Compound	System	Theory	Remark	pre-reactive complex energy relative to the separated reactants (free molecule and empty glass) [eV]
borosilicate glass with an atomic ratio B:Si = 4:15 (modeled as Si₃₀B₈O₇₂)	reaction Si-O + HCl → Si-Cl + H-O of one molecule with one Si-O bond, one 1.62 Å bond chosen for a low-energy saddle point, first coordination shell 4 O around the attacked Si and 1 B + 1 Si around the leaving O, whose bond angle is 136°	rev-vdW-DF2 on r2SCAN+rVV10 geometries	not checked against measurements; the glass is a bond-switching model	-0.26